| Formula | Case | Method | Remark | Nuclear quadrupole coupling constant C_Q of ²H [MHz] | Quadrupole asymmetry parameter η |
|---|---|---|---|---|---|
| a-InGaZnO$_{4}$ (cooling rate 3 K/ps) | H atom (of a hydroxyl; nearest O at 0.993 and 1.67 Å; its O has Ga at 1.86 Å (which has 4 O), Zn at 1.95 Å (2 O)) at interstitial H (charge -1; as a hydroxyl; nearest metals Ga at 2.4 Å, Zn at 2.5 Å, Ga at 2.5 Å, Zn at 2.7 Å and Zn at 2.8 Å) | LAK on r²SCAN geometries | such values missed their lab check, which had only other elements; a learned potential made the glass; it may ionize in a larger cell; metals trap two of the electrons, and in HSE06 such forms are almost never as stable as charge +1; includes a lasting rearrangement of the glass | 0.204 | 0.08 |